Calculated properties

When NaNpO₂(OH)₂ [No. 19] is calculated with HSE06, the calculated VBM–CBM gap is 3.93 eV. When Fr2ZrTe3O12 [R-3m] is calculated with r2SCAN, the calculated VBM–CBM gap is 2.43 eV. When NaPbInCl₄ [No. 11] is calculated with r2SCAN+rVV10, the calculated VBM–CBM gap is 3.25 eV. When PbRhIO₆ [No. 149] is calculated with HSE06, the calculated VBM–CBM gap is 2.49 eV. We ran r2SCAN on CuScOTe [P4/nmm] and found that its calculated VBM–CBM gap is 0.76 eV. When GaIrO₄ [No. 109] is calculated with HSE06, the calculated VBM–CBM gap is 0.98 eV. We ran HSE06 on NiAuTe₄ [No. 10] and found that its calculated VBM–CBM gap is 0.00 eV. We ran r2SCAN on Zr₂MnAg [No. 123] and found that its calculated VBM–CBM gap is 0.00 eV. When Sc₂Rh₄GeSi [No. 38] is calculated with r2SCAN, the calculated VBM–CBM gap is 0.00 eV. We ran r2SCAN+rVV10 on La₃PtSe₂ [No. 71] and found that its calculated VBM–CBM gap is 0.00 eV. When GeNF [No. 36] is calculated with r2SCAN+rVV10, the calculated VBM–CBM gap is 3.34 eV. We ran r2SCAN+U+rVV10 on Rb₄MnBr₇ [No. 12] and found that its calculated VBM–CBM gap is 0.60 eV.